Simulation summary

When Ni3S2 (R32) is calculated with vdW-DF2, the μ_spin(Ni) is 0.00 Bohr magnetons. When orthorhombic Ruddlesden–Popper La4Ni3O10 (Cmce) is calculated with BLYP, the μ_spin(Ni) is 1.07 Bohr magnetons.